Within r2SCAN+rVV10, a surface Ir atom (bonded to 9 Ir, and to Cl of the adsorbate; level with the adsorbate-free surface's top heavy atom; one of 6 alike) beside the adsorbed product of the step MoO2Cl* → MoO2* + Cl* (earlier: MoO2Cl2 dissociates at its bond to Cl) on pristine iridium (111) substrate (coverage = 0.98/nm2) (remark: the product may have lower forms) is found to have a shortest Ir–Ir bond of 2.63 angstrom, a max. Ir-Ir bond distance of 2.79 angstrom and a distance from surface Ir to the bonded Cl atom of the adsorbate of 2.47 angstrom.